Task: estimate the PET-OMat-S (machine-learned potential) result for In4NPAs2 (space group P-42m, #111).
Answer: formation energy from the elements -0.06 eV per atom

Task: estimate the PBEsol result for MoZrN2 (space group P-6m2, #187) (under an applied pressure of 5 GPa).
Answer: density of states within about 0.2 eV of the Fermi energy 0.532 states/eV per atom and ⟨vF⟩ 2.702 10⁵ m/s

Task: estimate the PBE result for Ni6CoMn (space group P4/mmm, #123) (sheared by +1.5% between the [100] and [001] axes).
Answer: average nearest-neighbour interatomic distance 2.475 Å, minimum distance from Ni to its nearest neighbors 2.464 Å and longest Ni–neighbour distance in the first coordination sphere 2.564 Å

Q: What does PET-MAD-S 1.6 (machine-learned potential) give for Pd3CoGeSi3 (space group Pm, #6) ((001)-plane biaxial strain: +1%)?
A: The energy relative to the unstrained structure is 1.994 meV atom⁻¹ and the average in-plane stress (tensile positive) is 2.223 GPa.

Task: estimate the rev-vdW-DF2 result for InCrBr3 (space group P21/c) (-1.5% biaxial strain in the (001) plane, other dimensions held).
Answer: maximum local spin moment 3.637 Bohr magnetons, energy relative to the unstrained structure 2.151 meV atom⁻¹ and average in-plane stress (tensile positive) -0.754 GPa

Q: What does PBEsol give for SrMgF4 (strontium magnesium fluoride) (space group R-3m, #166)?
A: The conduction-band effective mass is 0.50 m_e.

Q: What does PBE give for Ta3Zr2HfN6 (space group Pmm2, #25) ((010)-plane biaxial strain: -0.5%)?
A: The mean atomic volume is 11.3 Å³/atom.

As measured, NiSi (Pnma) has a formation enthalpy of -20.6 kcal/mol, or -0.447 eV/atom (298 K).
Task: estimate the LDA result for B20 NiSi (space group P213) (remark: doubtful: it includes the strain energy of another functional's geometry).
Answer: formation energy from the elements -0.53 eV per atom